First-principles data

tetragonal Al<sub>4</sub>Nb<sub>2</sub>La (I4/mmm), (100) slab, 3.5 Å film
functional: DFT-HSE06
work function: 4.38 eV

orthorhombic Ni<sub>2</sub>La<sub>3</sub>Si<sub>3</sub> (Cmcm), (010) slab, 10.9 Å film
functional: DFT-HSE06
work function: 3.11 eV

tetragonal PdLaMgSi<sub>2</sub> (I-4m2), (100) slab, 10.4 Å film
functional: optB88-vdW
work function: 3.91 eV

tetragonal Co<sub>5</sub>Si (P4/mmm), (101) slab, 7.4 Å film
functional: DFT-HSE06
remark: doubtful
work function: 4.27 eV

tetragonal SnAg<sub>2</sub>Au (I-4m2), (100) slab, 4.3 Å film
functional: DFT-HSE06
remark: doubtful
work function: 4.23 eV

trigonal ordered Ga<sub>0.5</sub>Al<sub>0.5</sub>As (P-3m1), (11-20) slab, 9.4 Å film
functional: r2SCAN+rVV10+SOC
remark: doubtful: the cell's symmetry or starting geometry may have kept it from a lower structure
work function: 5.39 eV

SrAuIn (Pnma), (100) surface, 11.5 Å film
functional: DFT-HSE06
work function: 3.77 eV

CrPdP (P-62m), (10-10) surface, 5.5 Å film
functional: DFT-r2SCAN
work function: 4.32 eV

trigonal PtSeTe (P3m1), (11-20) slab, 5.9 Å film
functional: DFT-PBEsol
work function: 5.13 eV

hexagonal NiPdCo<sub>2</sub> (P-6m2), (11-20) slab, 5.1 Å film
functional: DFT-HSE06
work function: 4.26 eV

SnHgCa, thin film exposing the (10-10) face, about 8 Å thick, with Au for the outermost Hg
functional: DFT-PBEsol
work function: 4.44 eV

orthorhombic Au<sub>4</sub>Pd<sub>3</sub> (Immm), (010) slab, 9.8 Å film
functional: MS0
work function: 5.18 eV

Mg6Ir2Rh, (0001) film, about 8 Å thick (on the ordered crystal's own axes), with In for the outermost Mg
functional: DFT-PBEsol
work function: 3.75 eV

full-Heusler SnNi<sub>2</sub>Ti, (110) slab, 4.3 Å film
functional: WC
work function: 4.20 eV

hexagonal Al<sub>2</sub>Fe<sub>3</sub>Si (P6<sub>3</sub>/mmc), (10-10) slab, 4.1 Å film
functional: DFT-PBEsol
work function: 4.57 eV

trigonal In<sub>3</sub>Sb<sub>2</sub> (P-3m1), (10-10) slab, 4.2 Å film
functional: r2SCAN+SOC
work function: 4.20 eV

orthorhombic NiYMg<sub>2</sub> (Cmcm), (110) slab, 11.1 Å film
functional: DFT (LDA)
work function: 3.67 eV

BaMg2Au (R3m), (11-20) surface, 9.6 Å film
functional: DFT-HSE06
work function: 2.84 eV

Ag2CuSnSe4 (I-42m), (100) surface, 8.5 Å film
functional: DFT-r2SCAN
work function: 5.17 eV

AgCuAu2Sn2 (Cmme), (110) surface, 10.6 Å film
functional: HISS
work function: 4.42 eV

trigonal PtNi (P3m1), (11-20) slab, 5.3 Å film
functional: DFT-PBEsol
work function: 5.12 eV

rhombohedral Sn<sub>2</sub>SrAs<sub>2</sub> (R-3m), (11-20) slab, 4.2 Å film
functional: DFT-PBEsol
remark: doubtful
work function: 3.73 eV

orthorhombic Pt<sub>5</sub>Mo (Cmmm), (100) slab, 7.8 Å film
functional: DFT-PBEsol
work function: 5.42 eV

rhombohedral ZnRh<sub>4</sub>Hf<sub>2</sub>Sc (R-3m), (10-10) slab, 5.2 Å film
functional: DFT-r2SCAN
work function: 3.80 eV